Simulation summary

When a neutral Cu interstitial in BeHgZn2Te4 in I-4 (32-atom cell, from the pure elements) is calculated with r2SCAN, the formation energy is 2.1 eV. When a neutral Rb vacancy in RbMgBi in P4/nmm, tetragonal (24-atom supercell, referenced to the pure elements) is calculated with HSE06 (remark: doubtful: it includes the strain energy of another functional's geometry), the formation energy is 1.8 eV. We ran optB86b-vdW on a neutral H vacancy (9-fold site) in BaTiH4 in R-3m, rhombohedral (42-atom supercell, referenced to the pure elements) (remark: doubtful: it includes the strain energy of another functional's geometry) and found that its formation energy is -0.4 eV. When a neutral La vacancy in BaLaPd2As2 in P-3m1, trigonal (24-atom supercell, referenced to the pure elements) is calculated with SevenNet-0 (machine-learned potential), the formation energy is 4.3 eV. When a neutral N interstitial in TiIr2In in I4/mmm (32-atom cell, from the pure elements) is calculated with BEEF-vdW (remark: doubtful: it includes the strain energy of another functional's geometry), the formation energy is 2.2 eV. We ran r²SCAN+D4 on a neutral In vacancy (site 2 of 4) in In4N3As in P3m1 (32-atom cell, from the pure elements) (remark: doubtful) and found that its formation energy is 3.7 eV. When a neutral Co-on-Al antisite in Fe2CoAl4 in I4/mmm (28-atom cell, from the pure elements) is calculated with PBEsol, the formation energy is 1.5 eV. We ran HSE06+D3(BJ) on a neutral Mg vacancy in MgSb4Te7 in P-3m1, trigonal (48-atom supercell, referenced to the pure elements) (remark: doubtful: it includes the strain energy of another functional's geometry) and found that its formation energy is 2.9 eV. We ran r²SCAN+SOC on a neutral Zn vacancy in Mg4Rh5Zn in P4/mmm, tetragonal (40-atom supercell, referenced to the pure elements) (remark: doubtful: it includes the strain energy of another functional's geometry) and found that its formation energy is 3.1 eV. We ran HSE06 on a neutral N vacancy (site 1 of 5) in In8N5As3 in P3m1, trigonal (48-atom supercell, referenced to the pure elements) (remark: doubtful: it includes the strain energy of another functional's geometry) and found that its formation energy is 0.4 eV. When a neutral O vacancy (site 2 of 2) in MgGa2HfO6 in R3, rhombohedral (40-atom supercell, referenced to the pure elements) is calculated with MS-PBEl (remark: doubtful: it includes the strain energy of another functional's geometry), the formation energy is 4.7 eV. We ran PET-MAD-S 1.6 (machine-learned potential) on neutral F in an interstitial position in HgZn3Te4 in Pmm2, orthorhombic (32-atom supercell, referenced to the pure elements) and found that its formation energy is -2.1 eV. We ran PBEsol on a neutral Sb-on-Bi antisite in Ca4Bi2Sb in I-42d (28-atom cell, from the pure elements) and found that its formation energy is -0.3 eV. We ran HSE06 on a neutral O vacancy (site 2 of 3) in La6NO5 in C2/m, monoclinic (36-atom supercell, referenced to the pure elements) (remark: doubtful: it includes the strain energy of another functional's geometry) and found that its formation energy is 6.4 eV. When a neutral C vacancy in Si5CGe4 in I-4, tetragonal (40-atom supercell, referenced to the pure elements) is calculated with PBEsol, the formation energy is 1.9 eV. We ran r²SCAN+D3(BJ) on a neutral La vacancy in La2SeF2Cl2 in R-3m, rhombohedral (28-atom supercell, referenced to the pure elements) (remark: doubtful: the cell, or its vacuum, may be too small for this result) and found that its formation energy is 10.5 eV. When a neutral Ga vacancy (site 3 of 3) in In3Ga3As4Sb2 in Pm, monoclinic (24-atom supercell, referenced to the pure elements) is calculated with PET-OMAD-S (machine-learned potential), the formation energy is 1.8 eV. We ran PET-OMat-S (machine-learned potential) on a neutral Sc vacancy in Li2ScMnSe4 in P2/m, monoclinic (32-atom supercell, referenced to the pure elements) and found that its formation energy is 5.6 eV. When a neutral As vacancy (site 4 of 5) in As5Te7I in P1, triclinic (26-atom supercell, referenced to the pure elements) is calculated with rev-vdW-DF2, the formation energy is 1.6 eV. When a neutral Mo-on-Nb antisite in NbVMo2 in Fm-3m (32-atom cell, from the pure elements) is calculated with MS1 (remark: doubtful: it includes the strain energy of another functional's geometry), the formation energy is -0.1 eV. We ran PBEsol on a neutral Pt vacancy in Pt3Pd3GeSi2 in P3, trigonal (27-atom supercell, referenced to the pure elements) and found that its formation energy is 1.4 eV. We ran HSE06+D3(BJ) on a neutral Se vacancy (3-fold site) in Sn2Se3 in R-3m (35-atom cell, Sn-rich) (remark: doubtful: it includes the strain energy of another functional's geometry) and found that its formation energy is 0.5 eV. When a neutral Sn vacancy in Ti2NbSn in P4/mmm, tetragonal (32-atom supercell, referenced to the pure elements) is calculated with r2SCAN, the formation energy is 4.2 eV. When a neutral O vacancy (site 6 of 6) in CdSnO2 in Pm (24-atom cell, from the pure elements) is calculated with MACE-MPA-0 (machine-learned potential) (remark: doubtful: it includes the strain energy of another functional's geometry), the formation energy is 2.6 eV.